DFT results

Q: What does PBEsol give for the point defect Cu(Ta)× (8-fold site) in Ta3Ru4Cu (Pmmm, No. 47) (supercell of 32 atoms)?
A: The D(E) averaged from about 0.4 eV below to about 0.4 eV above E_F is 0.520 states/eV per atom.

Task: estimate the r2SCAN result for Ti2Sb2TeSe (Imm2, No. 44).
Answer: D(E) averaged from about 0.4 eV below to about 0.4 eV above E_F 0.273 states/eV per atom and ΔE_mix vs. Immm TiSbTe and Immm TiSbSe 18.75 meV atom⁻¹

Q: What does HSE06+D3(BJ) give for the point defect v(Cu)× (11-fold site) in cuprous telluride (Cu2Te) (Cmcm, No. 63) (supercell of 36 atoms)?
A: The D(E) averaged from about 0.4 eV below to about 0.4 eV above E_F is 0.319 states/eV per atom.

Q: What does HSEsol give for the point defect v(C)× in W2Cr2CN3 (P-6m2, No. 187) (supercell of 32 atoms)?
A: The D(E) averaged from about 0.4 eV below to about 0.4 eV above E_F is 0.372 states/eV per atom.